When the reaction C12H28NSi* + H2 → SiMe2(nOct)(NMe2) + H* at a full inhibitor layer of (dimethylamino)dimethyl(octyl)silane (bound by SiMe2(nOct)(NMe2) → SiC12H28N* + ½ H2; 1.1 per nm²) on clean TiN(100) (1.78 nm² cell) is calculated with r2SCAN+rVV10 (remark: crowded by its periodic images; the reference surface relaxed to a lower form), the Bader charge of the reacting C atom at the transition state is -0.04 e and the Bader charge of the reacting N atom at the transition state is -1.47 e.
We ran r2SCAN+rVV10 on the reaction CCTBA → C12H9Co2O6* + H* (by C-H scission; CCTBA = dicobalt hexacarbonyl tert-butylacetylene) at a full inhibitor layer of aniline (bound by aniline → C6H6N* + ½ H2; 1.9 per nm²), less one molecule per cell, on Ru(0001) (clean surface) (1.57 nm² cell) and found that its Bader charge of the reacting C atom at the transition state is -0.47 e and its Bader charge of the reacting H atom at the transition state is -0.05 e.
We ran r2SCAN+rVV10 on the reaction Ru(tmm)(CO)3 → C7H5O3Ru* + H* (by C-H scission; Ru(tmm)(CO)3 = tricarbonyl(trimethylenemethane)ruthenium) on Ta(110) (clean surface) (1.23 nm² cell) and found that its Bader charge of the reacting C atom at the transition state is -0.64 e and its Bader charge of the reacting H atom at the transition state is -0.22 e.
When the reaction CCTBA → C12H9Co2O6* + H* (by C-H scission; CCTBA = dicobalt hexacarbonyl tert-butylacetylene) on Co(0001) (clean surface) (1.47 nm² cell) is calculated with r2SCAN+rVV10, the Bader charge of the reacting C atom at the transition state is -0.57 e and the Bader charge of the reacting H atom at the transition state is -0.08 e.
We ran r2SCAN+rVV10 on the reaction Ru(tmm)(CO)3 → C7H5O3Ru* + H* (by C-H scission; Ru(tmm)(CO)3 = tricarbonyl(trimethylenemethane)ruthenium) at a full inhibitor layer of aniline (bound by aniline → C6H6N* + ½ H2; 3.4 per nm²), less one molecule per cell, on bare WC(0001), W termination (0.88 nm² cell) (remark: the layer has a lower form) and found that its Bader charge of the reacting C atom at the transition state is -0.57 e and its Bader charge of the reacting H atom at the transition state is -0.18 e.
When the reaction Ru(dmbd)(CO)3 → RuC9H10O3* (in which its C bonds to the surface's O; Ru(dmbd)(CO)3 = tricarbonyl(2,3-dimethylbutadiene)ruthenium) on adsorbate-free amorphous HfO2 (1.19 nm² cell) is calculated with r2SCAN+rVV10 (remark: one patch of a glass that a learned potential made), the Bader charge of the reacting C atom at the transition state is 1.05 e.
We ran r2SCAN+rVV10 on the reaction C3H7O* → C3H6O + H* at a full inhibitor layer of isopropanol (bound by iPrOH → C3H7O* + ½ H2; 4.0 per nm²) on bare W(110) (1.48 nm² cell) and found that its Bader charge of the reacting C atom at the transition state is 0.34 e, its Bader charge of the reacting O atom at the transition state is -1.19 e and its Bader charge of the reacting H atom at the transition state is -0.18 e.